Q: What does DFT (r2SCAN) give for Hf2AuZn2 (P4/mbm, #127)?
A: The theoretical band gap with SOC is 0.00 eV.

Task: estimate the r²SCAN+rVV10 result for Ca2SeCl2 (R-3m).
Answer: m_h* (ab plane) 1.0 mₑ